Calculated properties

* wurtzite zinc monoxide in P63mc, #186, Li dopant on a Zn site complexed with a S dopant on an O site, charge 0, spin 1/2, about Cs symmetry, nucleus: Zn with 3 O at 1.93 to 1.95 Å and 1 S at 2.30 Å, 2.3 Å from the atom with the most spin: DD-PBE0 on HSE06 geometries (remark: this charge is never the stable one; the isotropic part lacks core polarization) isotropic hyperfine coupling constant of ⁶⁷Zn -14.3 MHz, ⁶⁷Zn dipolar hyperfine coupling T (A∥ = a_iso + 2T) 2.20 MHz
* bixbyite indium sesquioxide, Ga dopant on an In site complexed with a Zn dopant on an In site, charge 0, spin 1/2, on the In site with 6 O at a mean 2.18 Å and the In site with 6 O at a mean 2.19 Å, about C1 symmetry, nucleus: Zn with 5 O at 2.00 to 2.30 Å, part of the defect, 2.66 Å from the atom with the most spin: PBEsol on HSE06 geometries (remark: a lower, rearranged state exists; the isotropic part lacks core polarization) isotropic hyperfine coupling constant of ⁶⁷Zn -13.3 MHz, ⁶⁷Zn dipolar hyperfine coupling T (A∥ = a_iso + 2T) 3.07 MHz
* c-elemental silicon, Te on a lattice site complexed with Zn on a lattice site, charge +1, spin 1/2, about Cs symmetry, nucleus: Zn with 3 Si at 2.32 to 2.39 Å and 1 Te at 2.69 Å, part of the defect, 2.39 Å from the atom with the most spin: HSE06 hybrid DFT (remark: probably depends on the cell's size; the isotropic part lacks core polarization) isotropic hyperfine coupling constant of ⁶⁷Zn -21.4 MHz, ⁶⁷Zn dipolar hyperfine coupling T (A∥ = a_iso + 2T) 10.1 MHz
* tetragonal strontium titanium oxide, Zn dopant on a Ti site, charge -1, spin 1/2, about C1 symmetry, nucleus: Zn with 6 O at 2.04 to 2.15 Å, part of the defect, 2.15 Å from the atom with the most spin: HSE06 hybrid DFT (remark: this charge is never the stable one; some of the distortion may be the host's own; the isotropic part lacks core polarization) isotropic hyperfine coupling constant of ⁶⁷Zn -9.43 MHz, ⁶⁷Zn dipolar hyperfine coupling T (A∥ = a_iso + 2T) 2.82 MHz
* β-Ga2O3 in C2/m, Ca on Ga's site next to Zn on Ga's site, charge -1, spin 1/2, on the Ga site with 4 O at a mean 1.84 Å and the Ga site with 6 O at a mean 2.00 Å, about C1 symmetry, nucleus: Zn with 4 O at 1.88 to 1.97 Å, part of the defect, 1.97 Å from the atom with the most spin: r²SCAN on HSE06 geometries (remark: the isotropic part lacks core polarization) isotropic hyperfine coupling constant of ⁶⁷Zn -15.6 MHz, ⁶⁷Zn dipolar hyperfine coupling T (A∥ = a_iso + 2T) -2.76 MHz
* indium gallium zinc oxide in P2/m, #10, W dopant on an In site complexed with a Zn vacancy, Ga and Zn ordered in rows, charge 0, spin 1/2, on the In site with 6 O at a mean 2.19 Å, about C1 symmetry, nucleus: Zn with 5 O at 1.96 to 2.18 Å, 3.19 Å from the atom with the most spin: DD-PBE0 on HSE06 geometries (remark: sensitive to the k-mesh; rough, as it's sensitive to the k-mesh; the isotropic part lacks core polarization) isotropic hyperfine coupling constant of ⁶⁷Zn 22.8 MHz, ⁶⁷Zn dipolar hyperfine coupling T (A∥ = a_iso + 2T) 0.30 MHz
* wurtzite aluminium nitride in P63mc, #186, S dopant on a N site complexed with a Zn dopant on an Al site, charge +1, spin 1/2, about Cs symmetry, nucleus: Zn with 3 N at 1.91 to 2.14 Å and 1 S at 2.23 Å, part of the defect, 2.14 Å from the atom with the most spin: DD-PBE0 on HSE06 geometries (remark: the isotropic part lacks core polarization) isotropic hyperfine coupling constant of ⁶⁷Zn -51.3 MHz, ⁶⁷Zn dipolar hyperfine coupling T (A∥ = a_iso + 2T) 9.29 MHz
* wurtzite GaN in P63mc, Li on Ga's site next to Zn on Ga's site, charge -1, spin 1, about Cs symmetry, nucleus: Zn with 4 N at 2.00 to 2.03 Å, part of the defect, 3.29 Å from the atom with the most spin: r²SCAN on HSE06 geometries (remark: the isotropic part lacks core polarization) isotropic hyperfine coupling constant of ⁶⁷Zn -13.8 MHz, ⁶⁷Zn dipolar hyperfine coupling T (A∥ = a_iso + 2T) -2.22 MHz
* sapphire (aluminium oxide), Mg dopant on an Al site complexed with a Zn dopant on an Al site, charge 0, spin 1, about C1 symmetry, nucleus: Zn with 6 O at 1.92 to 2.24 Å, part of the defect, 2.24 Å from the atom with the most spin: PBEsol on HSE06 geometries (remark: the isotropic part lacks core polarization) isotropic hyperfine coupling constant of ⁶⁷Zn -25.1 MHz, ⁶⁷Zn dipolar hyperfine coupling T (A∥ = a_iso + 2T) -3.09 MHz
* rutile SnO2 in P42/mnm, N on O's site next to Zn on Sn's site, charge -2, spin 1/2, about C2v symmetry, nucleus: Zn with 1 N at 2.06 Å and 5 O at 2.06 to 2.14 Å, part of the defect, 2.06 Å from the atom with the most spin: r²SCAN on HSE06 geometries (remark: the isotropic part lacks core polarization) isotropic hyperfine coupling constant of ⁶⁷Zn -20.6 MHz, ⁶⁷Zn dipolar hyperfine coupling T (A∥ = a_iso + 2T) -0.91 MHz